Calculated properties

Within r2SCAN, the (10-10) face of Au3RhCa4 in R-3m (t_film = 4.3 Å) is found to have a γ_surf of 0.81 J/m^2.